tungsten mononitride (space group Pm-3m), interstitial C diffusion, on the way C takes a site of N and pushes that atom out by r2SCAN+rVV10 + harmonic transition-state theory on rescaled r2SCAN geometries and vibrations (remark: not checked against measurements; a lower path may have been missed; reaching this path from the most stable site may cost more) -> log10 of the diffusivity in m²/s (100 °C) -83.0, log10 of the diffusivity in m²/s (400 °C) -48.3, log10 of the diffusivity in m²/s (800 °C) -32.1, activation energy of diffusion (Arrhenius slope at 400 °C) 5.77 eV, log10 of the diffusion prefactor D0 in m²/s (400 °C) -5.0
WSi2 (space group I4/mmm), F migration by the interstitial mechanism, in the fastest direction, within the (001) plane by r2SCAN+rVV10 + harmonic transition-state theory on rescaled r2SCAN geometries and vibrations (remark: not checked against measurements; most of the impurity would be trapped at vacancies, so a measured diffusivity would be lower) -> log10 of the diffusivity in m²/s (100 °C) -11.9, log10 of the diffusivity in m²/s (400 °C) -9.7, log10 of the diffusivity in m²/s (800 °C) -8.6, activation energy of diffusion (Arrhenius slope at 400 °C) 0.38 eV, log10 of the diffusion prefactor D0 in m²/s (400 °C) -6.8
Al (space group Fm-3m), I migration by the interstitial mechanism, at rest I takes a site of Al and pushes that atom out by r2SCAN + harmonic transition-state theory (remark: not checked against measurements; the small cell strains the interstitial, raising its energy; the small cell strains the saddle, raising its energy; one saddle of the network is mostly a move of host atoms, with an assumed prefactor; a lower path may have been missed; most of the impurity would be trapped at vacancies, so a measured diffusivity would be lower; reaching this path from the most stable site may cost more) -> log10 of the diffusivity in m²/s (100 °C) -20.5, log10 of the diffusivity in m²/s (400 °C) -14.9, log10 of the diffusivity in m²/s (800 °C) -12.4, activation energy of diffusion (Arrhenius slope at 400 °C) 0.92 eV, log10 of the diffusion prefactor D0 in m²/s (400 °C) -8.1
VSi2 (space group P6222), F migration by the interstitial mechanism, in the fastest direction, along [001] by PBEsol + harmonic transition-state theory on rescaled r2SCAN geometries and vibrations (remark: not checked against measurements; most of the impurity would be trapped at vacancies, so a measured diffusivity would be lower; reaching this path from the most stable site may cost more) -> log10 of the diffusivity in m²/s (100 °C) -12.7, log10 of the diffusivity in m²/s (400 °C) -10.0, log10 of the diffusivity in m²/s (800 °C) -8.7, activation energy of diffusion (Arrhenius slope at 400 °C) 0.45 eV, log10 of the diffusion prefactor D0 in m²/s (400 °C) -6.6
hafnium(IV) carbide (space group Fm-3m), interstitial B diffusion by r2SCAN + harmonic transition-state theory (remark: not checked against measurements; most of the impurity would be trapped at vacancies, so a measured diffusivity would be lower) -> log10 of the diffusivity in m²/s (100 °C) -15.5, log10 of the diffusivity in m²/s (400 °C) -11.6, log10 of the diffusivity in m²/s (800 °C) -9.9, activation energy of diffusion (Arrhenius slope at 400 °C) 0.64 eV, log10 of the diffusion prefactor D0 in m²/s (400 °C) -6.9
nickel monosilicide (space group Pnma), interstitial B diffusion, in the slowest direction, along [001] by PBEsol + harmonic transition-state theory on rescaled r2SCAN geometries and vibrations (remark: not checked against measurements; the barrier for three-dimensional diffusion is at rougher settings; one hop wasn't confirmed by a DFT saddle, so a barrier may be higher; most of the impurity would be trapped at vacancies, so a measured diffusivity would be lower) -> log10 of the diffusivity in m²/s (100 °C) -22.3, log10 of the diffusivity in m²/s (400 °C) -15.1, log10 of the diffusivity in m²/s (800 °C) -11.8, activation energy of diffusion (Arrhenius slope at 400 °C) 1.19 eV, log10 of the diffusion prefactor D0 in m²/s (400 °C) -6.2